| Compound | Case | Functional | Remark | Thermodynamic charge transition level ε(+3/+2) referenced to the GaN valence band maximum [eV] |
|---|---|---|---|---|
| Al-vacancy defect near the interface of pseudomorphically strained Al₀.₅Ga₀.₅N on GaN(0001) | Al₀.₅Ga₀.₅N side of interface 2, which is the N-polar (000-1) face of GaN, 6.0 Å in, 4 N nearest neighbours | TASK | one site in one model; a metastable level in HSE06; the defect moves or rebonds away from this site; not converged with the cell's size; the same calculation in HSE06 missed its lab check | 0.36 |